DFT results

transition state of the gas-phase ligand exchange NiH(tmeda)Cl + AlH3 → NiH2(tmeda) + AlH2Cl, singlet path, step 2 of 2; tmeda: tetramethylethylenediamine
functional: ωB97X-D3(BJ)
absolute frequency of the imaginary mode: 242 cm^-1
bond length d_Ni–Al of the additional bond between the two reacting species: 2.52 Å
Mayer bond order of the additional Ni–Al bond between the two reactants: 0.32
Hirshfeld fragment charge (first reactant): 0.13 e

MgO(111) bearing 13.1 bridging OH per nm², band of the rock of CH3 bonded to N (the highest in wavenumber of 3 such; 3 modes per cell) at the reacting site after the step O-H* + Hf(NMe2)4 → O-Hf(NMe2)3* + HNMe2, lateral cell size 0.9 nm²
functional: r2SCAN+rVV10
remark: the product may have lower forms
contrib. of named motion to band: 73 %

zircon (ZrSiO4), F-P pair (F_{O}–P_{Si}), charge +1, spin 1/2, about Cs symmetry, nucleus: Si with 4 O at 1.63 to 1.65 Å, 2.72 Å from the atom with the most spin
functional: HSE06 hybrid DFT
remark: this charge is never the stable one; the isotropic part lacks core polarization
isotropic part of the ²⁹Si hyperfine tensor: 16.4 MHz
anisotropic part b of the silicon-29 hyperfine interaction (where A∥ = a + 2b): -0.99 MHz

Si(100)-(2×1), with one H on each dimer atom, gain peak (mostly the antisymmetric C-H stretch of CH3 bonded to C) in the infrared difference spectrum (after less before, reacting groups only, field normal to the surface, 20 cm-1 line width) of the step Si-H* + Mo(NtBu)2(NMe2)2 → Si-Mo(NtBu)2(NMe2)* + HNMe2, 1.2 nm² cell
functional: r2SCAN+rVV10
remark: not checked against measurements; the product may have lower forms
increase in IIR per cell, reported as one line of the same peak amplitude: 24 km/mol

amorphous In-Ga-Zn oxide (In:Ga:Zn = 3:2:1), O atom (bonded to 1 In, 1 Ga and 1 Zn at 1.83 to 2.04 Å), defect-free, quenched sample 5
functional: HSE06 on r2SCAN geometries
remark: such values missed their lab check; a learned potential made the glass
¹⁷O C_Q: 5.67 MHz

MgZnSe2 (P-4m2), Sn substitutional on Zn (Sn_{Zn}), chemically ordered alloy
functional: DD-RSH-CAM
q_max (stable charge states): 2 e
lowest thermodynamically stable charge state: 0.00 e

α-Al2O3(1-102) after hydroxylation, with 4.1 OH/nm² in terminal and 4.1 OH/nm² in bridging positions, surface Al atom (bonded to 5 O, and to O of the adsorbate; 1.6 Å below the adsorbate-free surface's top heavy atom; one of 2 alike) beside reacted acetylacetone (enol) (split into C5H7O2 (on Al) and H (on O)), surface coverage 0.82 nm⁻²
functional: PBEsol ΔSCF on r2SCAN+rVV10 geometries
remark: its calibration, in a metal, may not carry over; other products may be lower
Al 2p3/2 BE (vs. E_vac of the adsorbate-free surface, one-point calibration to experiment): 79.18 eV

NiSi (Pnma), interstitial hydrogen paired with off-centre substitutional oxygen on the nickel site, MnP structure, 96-atom host supercell
functional: PBEsol on rescaled r2SCAN geometries
remark: not checked against measurements; may include binding to the vacancy beside O; only an order of magnitude, with no vibrational entropy
common logarithm of the equilibrium pair formation constant at 100 °C (pairs over the product of unbound solutes, each normalised per host atom, at infinite dilution): 6.0
common logarithm of the equilibrium pair formation constant at 400 °C (pairs over the product of unbound solutes, each normalised per host atom, at infinite dilution): 3.7

the reaction CHCHCHC* → CHCHCC* + H* on Al/Cu-terminated η2-CuAl(001) (axes b < c < a)
functional: r2SCAN+rVV10//rev-vdW-DF2
remark: the same calculation in rev-vdW-DF2 missed its lab check
activation energy from the adsorbed reactant: 1.72 eV

a-HfO2 on a-Al2O3, Hf atom (bonded to 6 O at 1.92 to 2.23 Å; 3.0 Å from the defect's centre; 5.9 Å into the amorphous HfO2 from the other interface) at interstitial H (charge +1; 4.7 Å into the amorphous HfO2 from the interface) in a stack
functional: r2SCAN ΔSCF on HSE06 geometries
remark: atoms' shifts narrowly missed their lab check; one small model of the interface; the frozen core made Hf's shifts 21% too large in test molecules
ΔBE(Hf 4f) vs. the interior mean of defect-free amorphous HfO2: -0.16 eV

P at the Σ9 (114)[1-10] symmetric tilt grain boundary in fcc Cu, one solute atom per 1.08 nm²
functional: r2SCAN meta-GGA
remark: this method missed its lab check
E_seg at the most favorable segregation site, relative to a substitutional site in bulk Cu (negative if bound): -0.38 eV

AlN(0001) with 75% F coverage relative to the top-layer Al sites, Cl atom (bonded to Mo; one of 2 alike) of intact adsorbed MoO2Cl2, surface coverage 1.00 nm⁻²
functional: r2SCAN on r2SCAN+rVV10 geometries
remark: the slab has an unscreened polarization field; a bond of the surface opens
initial-state Bader charge of Cl (no core hole): -0.30 e
initial-state ΔBE(Cl 2p3/2) range across like atoms (max − min): 0.29 eV